First-principles data

DFT (r2SCAN) run on a-InGaO (In:Ga = 1:1), O atom (bonded to 1 In and 2 Ga; 2.78 Å from the defect) at interstitial H (charge -1; as a hydroxyl; nearest metals Ga at 2.3 Å, In at 2.5 Å, In at 2.8 Å, In at 3.1 Å and In at 3.4 Å) (remark: not checked against measurements; a learned potential made the glass; metals trap two of the electrons, and in HSE06 such forms are almost never as stable as charge +1; includes a lasting rearrangement of the glass; without the cell's charged background, about 0.2 eV higher per unit of positive charge; with the core hole its sign may differ) finished: O 1s BE shift (initial state only) vs. mean O BE of the defect-free film = 0.35 eV, O 1s binding energy shift in the initial-state approximation, relative to the same atom without the defect = 0.46 eV
DFT (r2SCAN) run on a-InGaO (In:Ga = 3:1), O atom (bonded to 1 In and 2 Ga; 3.52 Å from the defect) at interstitial H (charge -1; as a hydroxyl; nearest metals Ga at 2.5 Å, Ga at 2.5 Å, In at 2.5 Å, In at 2.6 Å and In at 2.7 Å) (remark: not checked against measurements; a learned potential made the glass; metals trap two of the electrons, and in HSE06 such forms are almost never as stable as charge +1; without the cell's charged background, about 0.2 eV higher per unit of positive charge; with the core hole its sign may differ) finished: O 1s BE shift (initial state only) vs. mean O BE of the defect-free film = -0.19 eV, O 1s binding energy shift in the initial-state approximation, relative to the same atom without the defect = 0.00 eV